Calculated properties

At the rev-vdW-DF2 level, an isolated sheet of Ge4SSeTe2 (No. 11) (2 layers) shows an electron affinity (EA) of 4.00 eV.
At the GGA-PBE level, the Ga3P2As (100) surface (No. 119) (5.8 Å film) shows an ionization potential of 5.14 eV.
According to PBE+D3(BJ), Zn_Ga (site 4 of 4) in delta-gallium selenide (1 in 24) has an a of 3.792 angstrom, a cell length c of 31.40 angstrom, a ⟨d⟩ from the doped site to its 4 NNs of 2.444 angstrom and a relative change in volume per atom of -0.799 %.
According to SCAN, CaMg2WO6 (No. 14) (remark: doubtful: it includes the strain energy of another functional's geometry) has a formation energy of -2.82 eV/atom.
According to r2SCAN+rVV10, neutral V_O in copper(I) sulfate (No. 70) (28-atom cell, from the pure elements) has a defect formation enthalpy ΔHf of 2.88 eV.
At the GGA-PBEsol level, a (111) film of Au (about 9 Å thick) (remark: doubtful) shows a density of states N(E) averaged over approximately EF ± 0.2 eV of 0.397 states/eV per atom.
At the PW91 level, ZrHfGeSiO8 (Pmmm) shows a formation energy of -2.69 eV/atom.
According to GGA-PBEsol, the ThCr2Si2-type BaPd2As2 (100) surface (8.9 Å film) has an average nearest-neighbor distance ⟨dNN⟩ of 2.631 angstrom, a vertical distance between the film's topmost and bottommost nuclei of 6.999 angstrom and a minimum atomic pair distance r_min of 2.485 angstrom.
At the r2SCAN meta-GGA level, the (110) surface of Hf5CN4 (I4/m) (10.2 Å film) shows a density of states N(E) averaged over approximately EF ± 0.2 eV of 0.308 states/eV per atom.
At the GGA-PBE level, the Pd2GeSi (010) surface (No. 26) (12.5 Å film) shows a density of states N(E) averaged over approximately EF ± 0.2 eV of 0.430 states/eV per atom.
According to MS2, the wurtzite aluminum antimonide (10-10) surface (No. 186) (11.3 Å film) has an electron affinity (EA) of 3.82 eV. When AlSb (zincblende, F-43m) is measured, the electron affinity is 3.64 eV (298 K).
According to GGA-PBE, neutral V_Mg (site 1 of 2) in Mg3ZnO4 (No. 187) (32-atom cell) has an average outward displacement of the defect's nearest neighbors of 0.162 angstrom and a largest displacement magnitude among host-lattice atoms of 0.215 angstrom.
At the GGA-PBE level, potassium copper fluoride (No. 221) shows a density of states N(E) averaged over approximately EF ± 0.4 eV of 0.334 states/eV per atom.
At the MACE-MPA-0+D3(BJ) (machine-learned potential) level, an isolated sheet of Sb4S3Te3 (No. 8) (1 layer) shows an energy of cleavage of 0.44 J/m².
At the GGA-PBEsol level, the D022 VPd3 (100) surface (No. 139) (7.6 Å film) shows an average nearest-neighbor distance ⟨dNN⟩ of 2.578 angstrom, a vertical distance between the film's topmost and bottommost nuclei of 5.801 angstrom and a minimum atomic pair distance r_min of 2.542 angstrom.
According to GGA-PBEsol, HfSnSiGeO8 (No. 8) has a calculated band-gap energy of 2.05 eV.
At the r2SCAN meta-GGA level, neutral V_Ge (next to 2 Pd, 4 Pt and 2 Si) in PtPdGeSi (No. 6) (32-atom cell) shows a density of states N(E) averaged over approximately EF ± 0.4 eV of 0.234 states/eV per atom.
At the DFT-LDA level, the CdZn2SSe2 (010) surface (No. 8) (6.1 Å film) shows a calculated minimum direct energy gap of 1.722 eV.
At the GGA-PBEsol level, the (11-20) surface of CdHgSSe (R3m) (6.4 Å film) shows an average nearest-neighbor distance ⟨dNN⟩ of 2.515 angstrom, a vertical distance between the film's topmost and bottommost nuclei of 4.661 angstrom and a minimum atomic pair distance r_min of 2.467 angstrom.
At the HSE06 hybrid DFT level, a (110) surface slab of zinc germanium arsenide (about 8 Å thick) shows an electron affinity (EA) of 4.34 eV.
At the GGA-PBEsol level, CaMgF4 (No. 123) shows a calculated band-gap energy of 6.23 eV.
At the rev-vdW-DF2 level, a neutral Ni vacancy in Ni2SbPS6 (P31m) (30-atom cell) shows an average outward displacement of the defect's nearest neighbors of 0.091 angstrom and a largest displacement magnitude among host-lattice atoms of 0.182 angstrom.
At the DFT-LDA level, a (110) film of ScVSi4 (about 8 Å thick (on the ordered crystal's own axes), with La for the outermost Sc) (remark: doubtful: the cells may differ in a second way, such as a distortion that only some of them made, so their differences needn't come from the stated change) shows a vacuum work function of 3.71 eV.
According to DFT-LDA, the dhcp cobalt (0001) surface (No. 194) (6.0 Å film) has a magnetic moment of 1.60 Bohr magnetons per atom.
According to GGA-PBEsol, neutral V_Y (site 2 of 2) in Sc4Y3N7 (No. 12) (42-atom cell) (remark: doubtful: the moment doesn't fit the electron count, so bands are partly filled on this k-mesh) has a total magnetic moment per cell of 1.246 Bohr magnetons and a highest spin magnetic moment among all atomic sites of 0.152 Bohr magnetons.
According to GFN1-xTB (tight binding), P_Si (site 2 of 2) in TaSi4C5 (No. 44) (12.5% P) (remark: doubtful: the cells may differ in a second way, such as a distortion that only some of them made, so their differences needn't come from the stated change) has a density of states N(E) averaged over approximately EF ± 0.4 eV of 0.200 states/eV per atom.
According to PET-OMAD-S (machine-learned potential), the (010) surface of PtCu2 (P21/m) (6.8 Å film) has a γ_surf of 2.05 J/m².
According to GGA-PBEsol, the TaNb2CN2 (010) surface (No. 44) (6.6 Å film) has a vacuum work function of 3.27 eV.
At the GGA-PBEsol level, the ilmenite potassium metaantimonate (10-11) surface (4.5 Å film) shows an ionization potential of 5.71 eV.
At the GGA-PBE level, the ZrTiS4 (010) surface (No. 11) (3.7 Å film) shows an electron affinity (EA) of 4.92 eV.
According to r2SCAN meta-GGA, the (010) surface of WSiGe (Pmmn) (16.1 Å film) has a γ_surf of 2.08 J/m².
According to HSE03, geikielite (magnesium titanate) (No. 148) has a calculated band-gap energy of 5.03 eV. Measurements on MgTiO3 (R-3) find a band gap of 3.7 eV (298 K).